Calculated properties

Within DFT (r2SCAN), Ti3Os5Ge2 (4 0 1) in P4/mbm (remark: perhaps lowered by a distortion) is found to have a surface energy per unit area of 1.71 J m-2.
Zn2Ga2S5 (0 0 1) in P1 was studied in DFT (r2SCAN), where its surface energy per unit area equals 0.54 J m-2.
The (001) surface of Fe3Pd4 in C2/m was studied in DFT (r2SCAN), where its surface energy per unit area equals 1.80 J m-2.
Within DFT (r2SCAN), YZrRe3Os (10-17) in R3m is found to have a surface energy per unit area of 2.65 J m-2.
Within r2SCAN+rVV10, (COS)(CO2)7 (0 1 2) in P2_1 is found to have a surface energy per unit area of 0.13 J m-2.
Within DFT (r2SCAN), PbLa7GaAl7O24 (0 1 2) in P1 is found to have a surface energy per unit area of 1.57 J m-2.
The (100) surface of RbHg4In2Ga3Se6S6 in P1 was studied in DFT (r2SCAN), where its surface energy per unit area equals 0.36 J m-2.
Zr5N6 (10-13) in P6_3/mmc was studied in DFT (r2SCAN), where its surface energy per unit area equals 1.98 J m-2.
NiAl2GeO6 (2-1-16) in R3 was studied in r2SCAN+U, where its surface energy per unit area equals 1.79 J m-2.
The (011) surface of KLu2CuSe4 in Cmcm was studied in r2SCAN+rVV10, where its surface energy per unit area equals 0.69 J m-2.
Within DFT (r2SCAN), Ti3AlGeSi4 (1 0 3) in Cmc2_1 is found to have a surface energy per unit area of 1.73 J m-2.
Ta3Be2Si (1 1 1) in Fd-3m was studied in DFT (r2SCAN), where its surface energy per unit area equals 2.46 J m-2.
Within DFT-PBEsol, NbInAl2 (1 1 2) in I4/mmm is found to have a surface energy per unit area of 1.40 J m-2.
Ca3Sn2O7 (0 1 0) in Pnma was studied in DFT (r2SCAN), where its surface energy per unit area equals 0.94 J m-2.
Ag23RhSnSb7O32 (1 0 0) in C2 was studied in DFT (r2SCAN), where its surface energy per unit area equals 0.76 J m-2.
Within DFT (r2SCAN), the (10-11) surface of Ga3O3(PO4) in R3m (remark: may be polar) is found to have a surface energy per unit area of 1.63 J m-2.
LiAsTeO6 (0 0 1) in P4_2nm was studied in DFT (r2SCAN) (remark: may be polar), where its surface energy per unit area equals 1.09 J m-2.
The (0 0 1) surface of CuO (copper monoxide) in P-1 was studied in r2SCAN+U+rVV10, where its surface energy per unit area equals 0.59 J m-2.
Ag3AlO4 (2 1 0) in P-43n was studied in DFT (r2SCAN), where its surface energy per unit area equals 0.80 J m-2.
Within DFT (r2SCAN), ordered Ga0.5Al1.5O3 (4 0 -1) in Cm is found to have a surface energy per unit area of 1.38 J m-2.
Within r2SCAN+U+rVV10, Cs2Y2Ti3O10 (0 0 1) in P-1 is found to have a surface energy per unit area of 0.16 J m-2.
Within DFT (r2SCAN), the (101) surface of BaAg5Al7 in Imm2 is found to have a surface energy per unit area of 0.80 J m-2.
Zr3N2F6 (0001) in P-62m was studied in DFT (r2SCAN) (remark: may be polar), where its surface energy per unit area equals 1.73 J m-2.
TbIrP (1 0 1) in I4_1md was studied in DFT (r2SCAN), where its surface energy per unit area equals 1.51 J m-2.
Within DFT (r2SCAN), CoNi2PtSi8 (1 0 1) in P4/mmm (non-spin-polarized) is found to have a surface energy per unit area of 1.38 J m-2.
CoPt (1 0 0) in P4/nmm was studied in DFT (r2SCAN), where its surface energy per unit area equals 2.09 J m-2.
Within DFT (r2SCAN), La16TbIr15O48 (0 1 -1) in P-1 is found to have a surface energy per unit area of 1.42 J m-2.
ordered Na0.5Li0.5SnN (1 1 1) in Pmc2_1 was studied in r2SCAN+rVV10 (remark: may be polar), where its surface energy per unit area equals 0.87 J m-2.
Within r2SCAN+rVV10, Pr2NiSb2 (0 0 1) in I-42d (non-spin-polarized) is found to have a surface energy per unit area of 1.02 J m-2.
Bi3Al3W2S13 (0001) in P312 was studied in r2SCAN+rVV10, where its surface energy per unit area equals 0.12 J m-2.
Within DFT (r2SCAN), the (401) surface of Ti3O5(OH)2 in Cm (remark: perhaps lowered by a distortion) is found to have a surface energy per unit area of 0.61 J m-2.
Within DFT-PBEsol, the (001) surface of UCo2B2 in I4/mmm (no spin) is found to have a surface energy per unit area of 2.69 J m-2.